Calculated properties

With r²SCAN, we obtain for the 155Gd Mössbauer spectrum of Gd5Sn4 [Pnma, #62] a mean IS (vs. SmPd3 source) of 0.49 mm/s.
Calculations on the 155Gd Mössbauer spectrum of Gd7LuO12 [I212121, #24] with r²SCAN yield a mean IS (vs. SmPd3 source) of 0.49 mm/s.